DFT results

TiRuRhAl [P4mm, #99]
functional: HSE
remark: doubtful: it includes the strain energy of another functional's geometry
formation energy: -1.2 eV/atom

CrC2 [P6/mmm, #191]
functional: SCAN
remark: not the ground state
formation energy: 0.8 eV/atom

RuPt2AuAl2 [P-4m2, #115]
functional: GGA-PBEsol
formation energy: -0.2 eV/atom

ZnBiS2Cl [C2/m, #12]
functional: GGA-PBEsol
formation energy: -0.7 eV/atom

Hf3Au [Pm-3n, #223]
functional: PET-OMAD-S (machine-learned potential)
formation energy: -0.3 eV/atom

Sc4O [Pm-3m, #221]
functional: MACE-MPA-0 (machine-learned potential)
formation energy: -1.2 eV/atom

Cs2Na3LiSbAs [Pm, #6]
functional: HSE
formation energy: -0.5 eV/atom

MgZn3S4 [P3m1]
functional: PET-OMat-S (machine-learned potential)
formation energy: -1.0 eV/atom

BaSr4N2Se2 [C2/m, #12]
functional: GGA-PBEsol
formation energy: -1.2 eV/atom

ScPb [Cmcm, #63]
functional: HSE
formation energy: -0.5 eV/atom

Ta3Si [Pm-3m, #221]
functional: AM05
formation energy: -0.2 eV/atom
observed: Ta3Si (P42/n): formation enthalpy = -37 kcal/mol (298 K)

CuGe2As3 [Cc, #9]
functional: BEEF-vdW
remark: doubtful: it includes the strain energy of another functional's geometry
formation energy: 0.0 eV/atom

LaPt3B [P4mm]
functional: HSE
formation energy: -1.0 eV/atom

BaSrBiVO6 [R3, #146]
functional: LDA
formation energy: -2.7 eV/atom

CsRb5C2O6F2 [Pm]
functional: r2SCAN+D3(BJ)-ATM
remark: doubtful: it includes the strain energy of another functional's geometry
formation energy: -2.2 eV/atom

MgZnSe2 [Pmma, #51]
functional: PET-MAD-S 1.6 (machine-learned potential)
formation energy: -1.1 eV/atom

SnTiSi2O7 [C2, #5]
functional: GGA-PBEsol
formation energy: -2.6 eV/atom

TaMoPtNi [Pmmm, #47]
functional: TM
formation energy: -0.3 eV/atom

La4N3 [Pm-3m, #221]
functional: r²SCAN
formation energy: -1.3 eV/atom

Ti3ReNi2 [P4/mmm, #123]
functional: HSE
formation energy: -0.4 eV/atom

BaSrAg2PAs [Imm2, #44]
functional: GGA-PBEsol
formation energy: -0.8 eV/atom

LaSn2 [P-3m1, #164]
functional: SG4
formation energy: -0.6 eV/atom

Cd5ZnSTe5 [P3m1]
functional: GGA-PBEsol
formation energy: -0.4 eV/atom

SrCaLi2HfSe5 [Cm]
functional: BEEF-vdW
formation energy: -1.6 eV/atom

V5RhAl2 [P-4m2, #115]
functional: MACE-MPA-0 (machine-learned potential)
formation energy: -0.3 eV/atom

Ru2Cu [P-6m2]
functional: LDA
remark: doubtful: it includes the strain energy of another functional's geometry
formation energy: 0.2 eV/atom

Be2CuGaTe4 [I-42m, #121]
functional: SCAN
remark: doubtful: it includes the strain energy of another functional's geometry
formation energy: -0.4 eV/atom

RhAs [Pnma]
functional: optB88-vdW
formation energy: -0.4 eV/atom

AgH3NI [P21/m]
functional: r²SCAN
formation energy: -0.4 eV/atom

Pt2FePd5 [I4/mmm, #139]
functional: vdW-DF-cx
remark: doubtful: it includes the strain energy of another functional's geometry
formation energy: -0.1 eV/atom

AgSi [Immm, #71]
functional: LDA
remark: doubtful: it includes the strain energy of another functional's geometry
formation energy: 0.2 eV/atom

WNi2 [Cmcm, #63]
functional: GGA-PBEsol
formation energy: -0.1 eV/atom